First-principles data

Calculations on AuInBi [P4/nmm] with rSCAN (remark: doubtful) yield a density of states within about 0.2 eV of the Fermi level of 0.392 states/eV per atom.
With DFT (LDA), we obtain for D022 NbAl3 [I4/mmm] a density of states within about 0.2 eV of the Fermi level of 0.134 states/eV per atom.
Calculations on CuBeS$_{2}$ [P$\bar{4}$m2, no. 115] with DFT (LDA) yield a density of states within about 0.2 eV of the Fermi level of 0.510 states/eV per atom and a mean Fermi velocity of 3.247 10⁵ m/s.
Calculations on Ba$_{2}$N [R$\bar{3}$m, no. 166] (under biaxial strain of +1.2% in the (0001) plane) with r2SCAN+D4 yield a density of states within about 0.2 eV of the Fermi level of 0.491 states/eV per atom and a mean Fermi velocity of 3.281 10⁵ m/s.